crystal & symmetry & case & functional & remark & effective mass of electrons [m₀] & experiment \\
\hline
InGa$_3$P$_4$ & P3m1 & ε$_{biax}$ = -3% in the (10$\bar{1}$0) plane, all other strains zero & r²SCAN+rVV10 & doubtful & 0.34 & - \\
Cu$_2$Ga$_4$S$_6$IBr & P1 & external pressure of 4.5 GPa & PBEsol & - & 0.23 & - \\
monoclinic Y2O3 & C2/m & - & r2SCAN & - & 1.13 & - \\
pyrochlore Ca$_2$Ta$_2$O$_7$ & - & [111] axis strained uniaxially by -1.6% & PBEsol & - & 0.68 & - \\
Cu$_2$ZnSnO$_4$ & P1 & - & PBEsol & - & 0.50 & - \\
CsRb$_3$P$_2$Br$_{10}$ & Pmm2 & external pressure of 0.5 GPa & r²SCAN+D3(BJ) & doubtful & 0.59 & - \\
BaSi$_4$O$_9$ & C2 & - & AM05 & - & 0.64 & - \\
Rb$_3$CoH$_6$ & Fm$\bar{3}$m & (111) biaxial strain, ε = +1.2% & MS2 & - & 0.79 & - \\
6H-SiC & P63mc & +2.25% shear strain between [1-100] and [11-20] & LDA & - & 0.47 & unstrained SiC (6H, P63mc): electron mass 0.61 m_e \\
Cd$_3$Zn$_3$Se$_5$Te & P3m1 & (0001) biaxial strain, ε = -0.8% & MS-PBEl & - & 0.09 & - \\
Zn$_3$Hg$_5$S$_8$ & Pm & - & r2SCAN & - & 0.08 & - \\
Na$_3$TeF & Pm$\bar{3}$m & (001) biaxial strain, ε = +1% & PBEsol & - & 0.23 & - \\
FeNb$_2$S$_6$ & Cm & uniaxial strain ∥ [010]: +1.6%, transverse dimensions constant & r²SCAN+rVV10 & doubtful & 0.54 & - \\
AgGaS$_2$ & P3m1 & [11$\bar{2}$0] axis strained uniaxially by +3% & SCAN+rVV10 & doubtful: the cells may differ in a second way, such as a distortion that only some of them made, so their differences needn't come from the stated change & 0.36 & - \\
MgZn$_6$S$_6$Se & R3m & - & SG4 & - & 0.16 & - \\
C6Cl4S6Ru2 & C2/m & at 2 GPa & rVV10 & - & 0.85 & - \\
KBa$_2$O$_6$I & R$\bar{3}$ & - & r2SCAN & - & 0.62 & - \\
NaCdAsO$_4$ & I$\bar{4}$ & - & r2SCAN & - & 0.44 & - \\
Mg$_2$Lu$_2$O$_5$ & P6$_3$/mmc & - & WC & - & 0.37 & - \\
YAgSe$_2$ & C2/m & - & PBEsol & - & 0.94 & - \\
WMoTe$_4$ & Amm2 & - & r2SCAN & doubtful & 0.53 & - \\
C$_6$H$_5$FN$_2$ & P$\bar{1}$ & - & HISS & doubtful & 4.35 & - \\
C6H18Cl4P2Si & P21/c & at 0.5 GPa & r²SCAN+D3(BJ) & doubtful & 2.45 & - \\
YSCl & Pmmn & - & LDA & - & 0.74 & - \\